Simulation summary

When BaAgAs (space group P-6m2) is calculated with r²SCAN+rVV10 and r²SCAN, the largest longitudinal piezoelectric stress constant is 0.04 C/m², the maximum longitudinal piezoelectric coefficient d33* is 0.5 pC/N, the largest shear component of the piezoelectric strain tensor is 1.0 pC/N, the absolute hydrostatic piezoelectric constant dh is 0.0 pC/N, the piezoelectric voltage constant g33 maximized over crystal orientation is 2.6 mV m/N and the (k_t²)_max is 0.0 %.

When Zr2TiPd4Sb4 (space group I-42m) is calculated with r2SCAN meta-GGA, the largest longitudinal piezoelectric stress constant is 0.00 C/m², the maximum longitudinal piezoelectric coefficient d33* is 0.0 pC/N, the largest shear component of the piezoelectric strain tensor is 0.3 pC/N, the absolute hydrostatic piezoelectric constant dh is 0.0 pC/N, the piezoelectric voltage constant g33 maximized over crystal orientation is 0.1 mV m/N and the (k_t²)_max is 0.0 %.

We ran r2SCAN meta-GGA on zinc blende cadmium sulfide (space group F-43m) and found that its largest longitudinal piezoelectric stress constant is 0.34 C/m², its maximum longitudinal piezoelectric coefficient d33* is 6.6 pC/N, its largest shear component of the piezoelectric strain tensor is 11.4 pC/N, its absolute hydrostatic piezoelectric constant dh is 0.0 pC/N, its piezoelectric voltage constant g33 maximized over crystal orientation is 78.7 mV m/N and its (k_t²)_max is 1.5 %.

When AgCuSc2O4 (space group P-6m2) is calculated with r2SCAN meta-GGA, the largest longitudinal piezoelectric stress constant is 0.03 C/m², the maximum longitudinal piezoelectric coefficient d33* is 0.2 pC/N, the largest shear component of the piezoelectric strain tensor is 0.3 pC/N, the absolute hydrostatic piezoelectric constant dh is 0.0 pC/N, the piezoelectric voltage constant g33 maximized over crystal orientation is 1.4 mV m/N and the (k_t²)_max is 0.0 %.